Cu6ZnSn (Fm-3m) | r2SCAN meta-GGA | magnetic moment 0.00 μB per atom
Pt2ScInTe5 (P-3m1) | r2SCAN+rVV10 | magnetic moment 0.00 μB per atom
Cu3IrO5 (P21/c) | r2SCAN meta-GGA | magnetic moment 0.00 μB per atom
Sr3SnO4 (R3m) | r2SCAN meta-GGA | magnetic moment 0.00 μB per atom